* YIrO4 in P21/c: r²SCAN m* of holes at 2° from the c-axis 1.2 m0, hole effective mass along b 5.0 m0, effective mass of holes at 2° to the bc-plane normal 5.5 m0
* C2H6P2S6 in P21/c, #14: r2SCAN+rVV10 mh* (∥ c) 0.66 m0, hole effective mass along b 4.2 m0, hole effective mass perpendicular to the bc plane 44 m0
* Fe8O9 in P-1, #2: r2SCAN+U hole effective mass along a 8.9 m0
* (H3O)2SiF6·2H2O in P21/c, #14: r2SCAN+rVV10 mh* (∥ c) 2.9 m0, hole effective mass along b 7.5 m0
* RbZnPS4 in P21/m: r2SCAN+rVV10 hole effective mass along b 0.72 m0, effective mass of holes at 21° to the bc-plane normal 2.2 m0, hole mass along an axis tilted 6° from [10−1] 4.8 m0
* C16H32N4O8S2 in P-1, #2: r2SCAN+rVV10 mh* (5° from b) 19 m0
* C22H15ClN2 in P-1: r2SCAN+rVV10 hole mass along an axis tilted 2° from [101] 2.0 m0, hole mass along an axis tilted 12° from [10−1] 2.4 m0
* RbLiZrF6 in P-31c, #163: r²SCAN hole eff. mass (ab plane) 25 m0, mh* (∥ c) 18 m0
* C19H11NO3 in P-1, #2: r2SCAN+rVV10 hole effective mass along a 4.0 m0
* Rb2NaTiCl6 in Immm: r2SCAN+U+rVV10 mh* (∥ c) 3.0 m0, hole effective mass along a 4.1 m0, hole effective mass along b 6.6 m0
* Tl2U2O7 in C2/m, #12: r²SCAN hole mass along an axis tilted 25° from [101] 1.5 m0, hole effective mass along b 2.0 m0, hole mass along an axis tilted 16° from [10−1] 2.3 m0
* TlScS2 in P63/mmc, #194: r²SCAN hole eff. mass (ab plane) 0.81 m0, mh* (∥ c) 0.18 m0
* ordered Mg0.5Zn0.5Se0.5S0.5 in P3m1, #156: r²SCAN hole eff. mass (ab plane) 0.68 m0, mh* (∥ c) 5.4 m0
* Cs3TmY2Te6 in C2/m, #12: r2SCAN+rVV10 hole effective mass along b 0.38 m0, hole effective mass along a 0.38 m0, effective hole mass along the ab-plane normal 2.8 m0
* IrF3 in C2/m: r2SCAN+rVV10 effective mass of holes at 2° to the ab-plane normal 3.1 m0, m* of holes at 2° from the a-axis 10 m0, hole effective mass along b 14 m0
* LiCa2AtO6 in R-3, #148: r²SCAN hole eff. mass (ab plane) 3.2 m0, mh* (∥ c) 4.3 m0
* Gd3IO8 in Cmcm, #63: r²SCAN hole effective mass along a 2.4 m0, mh* (∥ c) 3.3 m0, hole effective mass along b 3.6 m0
* BaAl4O7 in Pnma, #62: r²SCAN mh* (∥ c) 6.8 m0, hole effective mass along b 7.3 m0, hole effective mass along a 21 m0
* RbK2BiCl6 in R3: r2SCAN+rVV10 hole eff. mass (ab plane) 17 m0, mh* (∥ c) 15 m0
* CoMoF6 in R-3, #148: r2SCAN+U hole eff. mass (ab plane) 4.3 m0, mh* (∥ c) 5.0 m0
* KSb4F13 in I-4: r²SCAN hole eff. mass (ab plane) 7.3 m0, mh* (∥ c) 6.0 m0
* MgPaPuO6 in P-31c: r²SCAN hole eff. mass (ab plane) 5.0 m0, mh* (∥ c) 3.8 m0
* Na3Ce2USe6 in C2/m: r2SCAN+rVV10 hole effective mass along a 8.0 m0, hole effective mass along b 9.1 m0
* Rb2Pb2Ti2O7 in P-3m1, #164: r²SCAN hole eff. mass (ab plane) 1.8 m0, mh* (∥ c) 1.2 m0